Ga2AlNAs2 (P-3m1) | WC | calculated band gap E_g: 0.00 eV
Ba2CuAgSb2 (P-6m2), +2% uniaxial strain along [11-20], other dimensions held | PET-MAD-S 1.6 (machine-learned potential) | E_strained − E_unstrained: 3.547 meV/atom | stress along the uniaxial loading direction (positive for tension): 1.790 GPa